Calculated properties

Crystal	Symmetry	Functional	Calculated minimum direct band gap with spin-orbit coupling [eV]
K<sub>6</sub>I<sub>5</sub>Br	#12	r2SCAN+rVV10	4.25
rubidium indium tin bromide RbInSnBr<sub>6</sub>	#149	r2SCAN+rVV10	2.53
cesium indium antimonide Cs<sub>3</sub>In<sub>2</sub>Sb<sub>3</sub>	#63	r2SCAN+rVV10	0.21
Sn<sub>2</sub>ClF<sub>3</sub>	#198	r2SCAN meta-GGA	3.94
bismuth cadmium sulfide Bi<sub>4</sub>CdS<sub>7</sub>	#8	r2SCAN+rVV10	0.69
AgW<sub>3</sub>O<sub>9</sub>F	#9	r2SCAN meta-GGA	1.68
α-caesium lead triiodide	-	r2SCAN+rVV10	0.27
Hg<sub>3</sub>Te<sub>2</sub>IBr	#12	r2SCAN+rVV10	1.46
TlO(OH)	#31	r2SCAN meta-GGA	0.43
K<sub>5</sub>AuPoO<sub>2</sub>	#123	r2SCAN+rVV10	1.38
K<sub>3</sub>Te<sub>2</sub>S	#189	r2SCAN+rVV10	1.03
Na6SbO5I	F-43m	r2SCAN meta-GGA	1.99
K<sub>3</sub>AcSb<sub>2</sub>Se<sub>6</sub>	#12	r2SCAN+rVV10	1.92
gold titanium telluride Au<sub>2</sub>TiTe<sub>3</sub>	#12	r2SCAN+rVV10	0.12
strontium indium iodide SrIn<sub>2</sub>I<sub>4</sub>	#12	r2SCAN+rVV10	2.60
Rb<sub>4</sub>OICl	#63	r2SCAN+rVV10	0.99